DFT results

weberite-type NbLa₃O₇ (Pnma), +2.4% biaxial strain in the (100) plane, other dimensions held by HISS (remark: doubtful) → mean electron effective mass 1.52 m_e